tetragonal Pd7MnTe2 [I4/mmm] | r2SCAN + spin-orbit coupling | anisotropy constant K -0.13 MJ/m³ | MCA energy -0.15 meV per magnetic atom
trigonal IrPdLaO6 [P-31c] | r2SCAN | principal component of the electric field gradient at the iridium site -27.5 ×10²¹ V/m² | Ir-site field-gradient asymmetry parameter 0.00
orthorhombic InLaSrO4 [Pca21], La_In, under the most favorable growth conditions for the defect | r2SCAN with HSE06 band edges | E_f(q = 0, E_F = E_VBM) 1.05 eV
monoclinic Cs6Cl5 [C2/m] | r2SCAN+rVV10 | CBM effective mass 1.70 m₀
monoclinic CrH2Br6 [C2/c] | r2SCAN+U+rVV10 | enthalpy of formation -0.47 eV/atom
monoclinic Ir2MgSc8 [C2/m], recoil-free γ-ray resonance absorption by iridium-193 | r2SCAN | Ir quadrupole splitting -4.82 mm/s | principal component of the electric field gradient at the iridium site -31.2 ×10²¹ V/m² | Ir-site field-gradient asymmetry parameter 0.07
P-6m2 TaN(10-10) on I4/mmm Bi2O2Te(112) | r2SCAN+rVV10 with HSE06 band edges (remark: this method failed a lab check: a barrier's change between two metals on one substrate) | Φ_Bn 0.05 eV
tetragonal Ga3AuCu4La2 [P-4m2] | r2SCAN | unsigned quadrupole coupling constant (QCC) of Au 290 MHz | highest NQR transition frequency for Au 145 MHz
orthorhombic PtAm [Cmcm] | r2SCAN | principal component of the electric field gradient at the platinum site 15.8 ×10²¹ V/m² | Pt-site field-gradient asymmetry parameter 0.01
orthorhombic GeSbS [Pnna] | HSE06 + spin-orbit coupling | intrinsic charge-carrier density (n_i, 900 K) 1.1e+15 cm⁻³
tetragonal BaTiO3(110)/cubic CdTe(110) heterojunction | r2SCAN+rVV10 with HSE06 band edges | valence band step from CdTe to BaTiO3 -1.95 eV | conduction band step from CdTe to BaTiO3 0.04 eV
monoclinic ordered AgAlTe0.5Se1.5 [C2] | r2SCAN+rVV10 and r2SCAN | m* (hole polaron) 0.65 m₀
Cd(0001) contact to single-layer arsenene | r2SCAN+rVV10 | sheet-induced vacuum level shift 0.222 eV
Y2AuSi3 [Fmmm] | r2SCAN | principal component of the electric field gradient at the gold site 5.02 ×10²¹ V/m² | Au-site field-gradient asymmetry parameter 0.13 | unsigned quadrupole coupling constant (QCC) of Au 66.4 MHz | highest NQR transition frequency for Au 33.3 MHz
FrRb2Au3Sb2 [R-3m], 197Au Mössbauer spectrum | r2SCAN+rVV10 | Au quadrupole splitting -4.75 mm/s | principal component of the electric field gradient at the gold site -44.7 ×10²¹ V/m² | Au-site field-gradient asymmetry parameter 0.12
cubic IrFeMnSi [F-43m] | r2SCAN + spin-orbit coupling | orbital magnetic moment of manganese with spins along [1 −1 1] 0.038 μB | orbital magnetic moment of manganese with spins along [110] 0.045 μB
tetragonal SnGaCuSe4 [I-4] | r2SCAN+rVV10 | per-axis rms displacement of Cu atoms from equilibrium at 298 K 0.131 Å | per-axis rms displacement of Ga atoms from equilibrium at 298 K 0.105 Å | per-axis rms displacement of Sn atoms from equilibrium at 298 K 0.104 Å | per-axis rms displacement of Se atoms from equilibrium at 298 K 0.106 Å
orthorhombic sodium ferrate [Cmcm] | r2SCAN + spin-orbit coupling | m_orb(Fe) for M ∥ b -0.013 μB | local orbital moment on Fe for spin quantisation along the a axis -0.012 μB
MnFe4B2P [I4/mcm] | r2SCAN | minimum unscreened plasma energy over polarizations 3.43 eV | position of the lowest plasmon resonance 22.87 eV
hexagonal Fe3CrSc2 [P63/mmc] | r2SCAN + spin-orbit coupling | anisotropy constant K 0.32 MJ/m³ | MCA energy 0.045 meV per magnetic atom | μ₀H_a 2.2 T | magnetic hardness parameter 1.75 | theoretical maximum energy product 26 kJ/m³
orthorhombic MgCu2SiSe4 [Pmn21], Va_Si[0], Si-rich regime | r2SCAN (remark: ends as Cu on Si's site beside a vacancy of Cu) | formation energy 2.33 eV
hexagonal TaB2(0001)/tetragonal Pb2ZrTiO6(100) [perovskite (110)] | r2SCAN+rVV10 (remark: this method failed a lab check: work of separation) | interface separation energy 2.69 J/m²
D019 Mn3Ga [P63/mmc], neutral Ga vacancy, Ga-rich | r2SCAN (remark: ends as Mn on Ga's site, 4.8 Å from a vacancy of Mn) | ΔM_net -7.4 μB
tetragonal Si3Ge(112) [diamond structure (110)]/CdSb-type ZnAs(010) heterojunction | r2SCAN+rVV10 with HSE06 band edges | valence band step from ZnAs to Si3Ge 0.14 eV | conduction band step from ZnAs to Si3Ge 0.06 eV
monoclinic cupric oxide | PBE0 | enthalpy of formation -0.72 eV/atom [lab value: formation enthalpy = -157.3 kJ/mol (tenorite, 298 K)]
skutterudite Pt4SrGe12 | r2SCAN | principal component of the electric field gradient at the platinum site 5.24 ×10²¹ V/m² | Pt-site field-gradient asymmetry parameter 0.00
calcium-ferrite-type Co2CaO4, Ni_Co, 4c site at fractional coordinates (0.06, 0.25, 0.39), growth optimized for forming this defect | r2SCAN with HSE06 band edges | E_form (E_F at midgap) 0.37 eV
trigonal In2AuPd [P-3m1] | r2SCAN | principal component of the electric field gradient at the gold site -33.1 ×10²¹ V/m² | Au-site field-gradient asymmetry parameter 0.00
rhombohedral UTm6O12 [R-3], Nb_U, under the most favorable growth conditions for the defect | r2SCAN with HSE06 band edges | E_f(q = 0, E_F = E_VBM) 1.35 eV | E_f(q = -1, E_F = E_VBM) 2.29 eV
tetragonal AuPd5Fe4 [P4/mmm] | r2SCAN | principal component of the electric field gradient at the gold site 5.36 ×10²¹ V/m² | Au-site field-gradient asymmetry parameter 0.00 | unsigned quadrupole coupling constant (QCC) of Au 70.9 MHz | highest NQR transition frequency for Au 35.5 MHz
tetragonal Au2Nb5 [I4/mmm] | r2SCAN | principal component of the electric field gradient at the gold site -10.7 ×10²¹ V/m² | Au-site field-gradient asymmetry parameter 0.00 | unsigned quadrupole coupling constant (QCC) of Au 142 MHz | highest NQR transition frequency for Au 71.0 MHz
tetragonal Zn5ZrSc2 [I4/mmm] | r2SCAN | spin stiffness D 626 meV Å² | exchange stiffness 0.96 pJ/m